We ran PBE0 on HfTi₃O₈ (Immm, orthorhombic) and found that its computed band gap is 4.35 eV. We ran PET-MAD-S 1.6 (machine-learned potential) on Zr₅Cu₂Al (I4/mmm, tetragonal) and found that its lowest optical phonon at the zone centre (negative if imaginary) is 64.72 cm⁻¹.